DFT results

Compound  Space group  Functional  Remark  Highest-frequency Γ mode without LO–TO splitting [1/cm]
Ba2SrY3Ag3Ga3  Imm2, #44  SevenNet-0 (machine-learned potential)  without LO-TO splitting  131